First-principles data

Formula & Case & Method & Result \\
\hline
an intermediate of the gas-phase protolysis Ta(OH)2Br3 + H2O → Ta(OH)3Br2 + HBr & singlet, whose only reacting bonds are the old H-O and the new Ta-O & ωB97X-D3(BJ) & H–Br distance (bond formed in the reaction) 2.05 Å; bond order (Mayer) of the H–Br bond formed on going from reactants to products 0.27 \\
saddle point for the gas-phase TiBr₂I₂ + HI → TiBrI₃ + HBr protonolysis reaction & singlet path & ωB97X-D3(BJ) & r(H–Br) for the bond being formed 1.74 Å; BO_Mayer(H–Br) of the forming bond 0.39 \\
gas-phase adduct of Ta(NH₂)₃Br₂ with NH₃ preceding protonolysis to Ta(NH₂)₄Br and HBr & singlet & ωB97X-D3(BJ) & H–Br distance (bond formed in the reaction) 2.75 Å; bond order (Mayer) of the H–Br bond formed on going from reactants to products 0.00 \\
the transition state of the gas-phase protolysis Ta(CH3O)Br4 + CH3OH → Ta(CH3O)2Br3 + HBr & singlet path & ωB97X-D3(BJ) & r(H–Br) for the bond being formed 1.52 Å; BO_Mayer(H–Br) of the forming bond 0.75 \\